tetragonal Br1 Cl4 Nb1 Rb2 Se1 [I4mm] / hybrid DFT (HSE06) (remark: doubtful: it includes the strain energy of another functional's geometry) / Rb2NbSeCl5–Rb2NbSeBr5 mixing energy (I4mm endmembers as reference) -5.096 meV/atom